Compound & Space group & Functional & Nearest neighbours (La–Cu) [Å] & Nearest neighbours (La–Au) [Å] \\
\hline
Au$_2$CuLa$_3$ & Cmmm & r²SCAN & 3.19 & 3.22 \\